First-principles data

With DFT (r2SCAN), we obtain for cubic Be3Po4Zn (space group P-43m) a calculated density of 7.18 g/cm3, a ΔE vs. competing phases of 15 meV per atom and a cohesive energy of 2.86 eV atom⁻¹. Calculations on monoclinic Cu3Ni12V4Zn (space group P21/m) with DFT (r2SCAN) yield a calculated density of 8.75 g/cm3, a ΔE vs. competing phases of 19 meV per atom, a cohesive energy of 4.56 eV atom⁻¹ and a density of states at the Fermi level of 0.56 per eV per atom. Calculations on tetragonal AcGe2Rh2 (space group I4/mmm) (no spin) with DFT (r2SCAN) yield a calculated density of 9.71 g/cm3, a cohesive energy of 5.33 eV atom⁻¹ and a density of states at the Fermi level of 0.466 per eV per atom. Calculations on spinel CdSe4Y2 (space group Fd-3m) with r2SCAN+rVV10 yield a calculated density of 5.05 g/cm3, a ΔE vs. competing phases of 3 meV per atom and a cohesive energy of 4.74 eV atom⁻¹. With DFT (PBEsol), we obtain for cubic Na7O6P (space group P213) a calculated density of 2.55 g/cm3. With DFT (r2SCAN), we obtain for monoclinic BaHf4Se12Y2 (space group C2/m) a calculated density of 5.81 g/cm3, a ΔE vs. competing phases of 23 meV per atom and a cohesive energy of 5.29 eV atom⁻¹. With DFT (r2SCAN), we obtain for cubic LiMnNiSn (space group F-43m) a calculated density of 6.98 g/cm3, a ΔE vs. competing phases of -3 meV per atom, a cohesive energy of 3.48 eV atom⁻¹ and a density of states at the Fermi level of 0.25 per eV per atom. With DFT (r2SCAN), we obtain for cubic HfRuTe (space group F-43m) a calculated density of 11.02 g/cm3, a ΔE vs. competing phases of 65 meV per atom and a cohesive energy of 5.70 eV atom⁻¹. With r2SCAN+U, we obtain for triclinic AuBCu5Ge5O18 (space group P1) a calculated density of 3.97 g/cm3 and a ΔE vs. competing phases of 86 meV per atom. With DFT (r2SCAN), we obtain for rhombohedral CaHf3N5Sm (space group R3m) a calculated density of 10.26 g/cm3, a ΔE vs. competing phases of 6 meV per atom and a density of states at the Fermi level of 0.20 per eV per atom. Calculations on hexagonal BrC4Sc4Ta (space group P63/mmc) with DFT (r2SCAN) yield a calculated density of 5.83 g/cm3, a ΔE vs. competing phases of 42 meV per atom, a cohesive energy of 6.51 eV atom⁻¹ and a density of states at the Fermi level of 0.15 per eV per atom. With r2SCAN+D4, we obtain for pilsenite (Bi4Te3) a calculated density of 8.27 g/cm3, a ΔE vs. competing phases of -6 meV per atom and a density of states at the Fermi level of 0.02 per eV per atom. In experiments on it, the density is 8.45 g/cm³ (pilsenite). Calculations on orthorhombic NiPt3W2 (space group Pma2) with DFT (r2SCAN) yield a calculated density of 19.29 g/cm3, a ΔE vs. competing phases of 12 meV per atom, a cohesive energy of 6.54 eV atom⁻¹ and a density of states at the Fermi level of 0.42 per eV per atom. With DFT (r2SCAN), we obtain for orthorhombic Cu2MnNSr2 (space group Cmmm) a calculated density of 5.17 g/cm3, a ΔE vs. competing phases of 110 meV per atom, a cohesive energy of 3.52 eV atom⁻¹ and a density of states at the Fermi level of 0.23 per eV per atom. Calculations on monoclinic CsMgSScSe2 (space group P2/m) with r2SCAN+rVV10 yield a calculated density of 4.36 g/cm3, a ΔE vs. competing phases of 80 meV per atom and a cohesive energy of 4.27 eV atom⁻¹. Calculations on NaInS2 (space group R-3m) with DFT (r2SCAN) yield a calculated density of 4.01 g/cm3, a ΔE vs. competing phases of -72 meV per atom and a cohesive energy of 3.45 eV atom⁻¹. With r2SCAN+U, we obtain for monoclinic Cu2Ga4O7 (space group C2/m) a calculated density of 6.08 g/cm3 and a ΔE vs. competing phases of 24 meV per atom. Calculations on Ti19O4N17 (space group P-1) (no spin) with DFT (r2SCAN) yield a calculated density of 5.12 g/cm3, a cohesive energy of 6.65 eV atom⁻¹ and a density of states at the Fermi level of 0.364 per eV per atom. With DFT (r2SCAN), we obtain for orthorhombic BCHf2 (space group Cmcm) a calculated density of 12.28 g/cm3, a ΔE vs. competing phases of 45 meV per atom, a cohesive energy of 7.57 eV atom⁻¹ and a density of states at the Fermi level of 0.27 per eV per atom. Calculations on hexagonal O14Rb3Ta5 (space group P-62m) with DFT (r2SCAN) yield a calculated density of 7.05 g/cm3 and a cohesive energy of 6.63 eV atom⁻¹. Calculations on CsCl-type MoTa with DFT (r2SCAN) yield a calculated density of 13.84 g/cm3, a ΔE vs. competing phases of -7 meV per atom, a cohesive energy of 6.96 eV atom⁻¹ and a density of states at the Fermi level of 0.58 per eV per atom. Calculations on GaTeI (space group P3m1) with r2SCAN+D4 yield a calculated density of 5.10 g/cm3 and a ΔE vs. competing phases of 19 meV per atom. Measurements on GaTeI (phase not stated) find a density of 4.75 g/cm³. With DFT (r2SCAN), we obtain for orthorhombic Ac2InNiPd (space group Amm2) a calculated density of 9.17 g/cm3, a ΔE vs. competing phases of 23 meV per atom, a cohesive energy of 4.23 eV atom⁻¹ and a density of states at the Fermi level of 0.61 per eV per atom. With DFT (r2SCAN), we obtain for Ti3Hg2C2 (space group R-3m) a calculated density of 9.39 g/cm3, a ΔE vs. competing phases of -16 meV per atom, a cohesive energy of 5.02 eV atom⁻¹ and a density of states at the Fermi level of 0.26 per eV per atom. With DFT (r2SCAN), we obtain for rhombohedral GaPd2Sn3 (space group R-3m) a calculated density of 8.31 g/cm3, a ΔE vs. competing phases of 30 meV per atom, a cohesive energy of 3.83 eV atom⁻¹ and a density of states at the Fermi level of 0.37 per eV per atom. With DFT (r2SCAN), we obtain for orthorhombic Ge3Y2 (space group Immm) a calculated density of 6.03 g/cm3, a ΔE vs. competing phases of 25 meV per atom, a cohesive energy of 4.78 eV atom⁻¹ and a density of states at the Fermi level of 0.32 per eV per atom. Calculations on Sc2Ge3Cl12 (space group P31m) with r2SCAN+rVV10 yield a calculated density of 2.70 g/cm3, a ΔE vs. competing phases of 48 meV per atom and a cohesive energy of 3.78 eV atom⁻¹. Calculations on tetragonal NaRhSi (space group P4/nmm) with r2SCAN+rVV10 yield a calculated density of 4.59 g/cm3, a cohesive energy of 4.50 eV atom⁻¹ and a density of states at the Fermi level of 0.177 per eV per atom. Calculations on rhombohedral BrCu2FGa2La4Si2 (space group R3m) with r2SCAN+rVV10 yield a calculated density of 5.91 g/cm3, a ΔE vs. competing phases of 29 meV per atom, a cohesive energy of 4.91 eV atom⁻¹ and a density of states at the Fermi level of 0.50 per eV per atom. With DFT (r2SCAN), we obtain for LiSc2Te4 (space group R-3m) a calculated density of 5.04 g/cm3, a ΔE vs. competing phases of 77 meV per atom, a cohesive energy of 3.90 eV atom⁻¹ and a density of states at the Fermi level of 0.35 per eV per atom. Calculations on rhombohedral strontium oxide (space group R-3m) with DFT (r2SCAN) yield a calculated density of 5.03 g/cm3, a ΔE vs. competing phases of 39 meV per atom and a cohesive energy of 5.25 eV atom⁻¹. Measurements on SrO (Fm-3m) find a cohesive energy of 5.2 eV per atom (atomization enthalpy at 298 K, from measured heats, thermochemical cycle). Measurements on SrO (cubic, Fm-3m) find a density of 5.1 g/cm³ (298 K). Calculations on tetragonal Fe2Ru2Ta3 (space group I4/mmm) with DFT (r2SCAN) yield a calculated density of 13.75 g/cm3, a ΔE vs. competing phases of 40 meV per atom, a cohesive energy of 6.78 eV atom⁻¹ and a density of states at the Fermi level of 0.66 per eV per atom.